rev-vdW-DF2 predicts that CH<sub>3</sub>OH(ads) → CH<sub>3</sub>(ads) + OH(ads) on Ru(10-15) at a 1,3-cyclohexadiene precoverage of 1.2 nm⁻² (1.69 nm² cell, chd: 1,3-cyclohexadiene) has a C-O distance in the transition state (breaking bond) of 1.89 Å, a magnitude of the transition state's imaginary frequency (rigid slab) of 600 cm-1, a net Bader charge on the adsorbate in the transition state of -0.20 e and a zero-point correction to the forward barrier of -0.14 eV.
rev-vdW-DF2 predicts that the reaction HCOOH* → HCO* + OH* on Ir(111) precovered with 7.8 CO per nm² (1.03 nm² cell) (remark: the layer rearranges into a higher form than its reference, and a lower one may exist) has a C-O distance in the transition state (breaking bond) of 2.06 Å, a magnitude of the transition state's imaginary frequency (rigid slab) of 181 cm-1, a net Bader charge on the adsorbate in the transition state of -0.59 e and a zero-point correction to the forward barrier of -0.05 eV.